Computed values

Q: What does HSE06 give for C on Si's site next to interstitial H in beta-Si3N4 in P63/m (net spin 0 μB at charge -1 and 1 μB at charge -2) (remark: it has rearranged away from the named sites; one charge is never the lowest (negative U); one vibration describes it poorly; from an extrapolated curve; such barriers missed their lab check, and real ones can be far lower)?
A: The classical capture barrier from the configuration-coordinate curves (electron capture at charge -1) is 0.43 eV, the Marcus capture barrier (electron capture at charge -1) is 0.19 eV and the Marcus capture barrier (hole capture at charge -2) is 0.87 eV.